compound  space group  theory  Fermi-level density of states [per eV per atom]
CaIr2Ga9  P6/mmm  DFT-r2SCAN  0.15
La2SnSe5  Pbam  r2SCAN+rVV10  0.046
Sr2ScPd4Sb3  P-4m2  DFT-r2SCAN  0.61
BaRhInSn  R3m  DFT-r2SCAN  0.60
PdPt  Pmmn  DFT-r2SCAN  1.34
CoGaGe  Pnma  DFT-r2SCAN  0.61
Ag2Zn6Al  C2/c  DFT-r2SCAN  0.21
VRhGa2  P4/mmm  DFT-r2SCAN  0.67
Ca3Zn8Al3  Immm  DFT-r2SCAN  0.36
LaY6Al2  C2/m  DFT-r2SCAN  0.53
Ba5Ga5Ge  P-6m2  DFT-r2SCAN  0.44
CoAu2F8  C2/m  r2SCAN+U+rVV10  0.15
LaNi3GaB  P6/mmm  DFT-r2SCAN  0.62
CoZnSb  F-43m  DFT-r2SCAN  0.68
CoBr3  C2/m  r2SCAN+U+rVV10  0.84
La2NiIr3  R-3m  DFT-r2SCAN  0.57
NbPd3Pt4  I4/mmm  DFT-r2SCAN  0.69
ScCo4Sn6  I-42m  DFT-r2SCAN  0.42
Au6AlGe  I4/mmm  DFT-r2SCAN  0.29
Y17Al12  I-43m  DFT-r2SCAN  0.52
ZrPdZn2  Cmcm  DFT-r2SCAN  0.73
ScCo6Ge6  Imm2  DFT-r2SCAN  0.31
HfP2  P4/nmm  DFT-r2SCAN  0.33
SrPdP2  Cmcm  DFT-r2SCAN  0.30
CeAm2N3  Immm  DFT-r2SCAN  0.89
HfZrNiP  P21/m  DFT-r2SCAN  0.46
NbCrAlC  P63mc  DFT-r2SCAN  0.34
Tl2AgHg2Br8  C2/m  r2SCAN+rVV10  0.14
Ti2Ni2PdPtAl2  P-4m2  DFT-r2SCAN  0.81
YPd8Ag2  C2/m  DFT-r2SCAN  0.61
BaSn4Sb2  R-3m  r2SCAN+rVV10  0.35
Zr2Au3  I4/mmm  DFT-r2SCAN  0.62